DFT results

Compound	Case	Theory	Remark	d_min(Al–N) [Å]	Distance from Al to its farthest bonded N neighbor [Å]	Al–N bond length to the adsorbate [Å]
bare AlN(10-10)	surface Al atom (bonded to 3 N, and to N of the adsorbate; 0.1 Å above the adsorbate-free surface's top heavy atom; one of 3 alike) beside reacted Hf(NEtMe)4 (split into C9H24HfN3 (on Al and N) and C3H8N (on Al)), coverage 0.59 per nm²	r2SCAN+rVV10	other products may be lower	1.88	1.95	1.89